Computed values

crystal, space group, system, method, remark, net spin moment of the cell [μB], largest spin moment on one atom [μB]
MgZnO2, C2/m, "neutral Zn vacancy, 48-atom cell", DFT-LDA, "doubtful: the moment doesn't fit the electron count, so bands are partly filled on this k-mesh", 0.657, 0.074